Calculated properties

At the r2SCAN level, monoclinic CdZn2S3 (Cc, #9) (under 2 GPa) shows a calculated electronic band gap of 2.28 eV.